Computed values

We ran HSE06 on Ag at an interstitial site in α-aluminium oxide (net magnetization 1 μB (q = +2), 0 μB (q = +1)) (remark: the same atoms are lower as another defect) and found that its mass-weighted displacement ΔQ between charge states +2 and +1 is 1.36 amu^½ Å and its peak atomic displacement for the +2/+1 charge-state pair is 0.11 Å.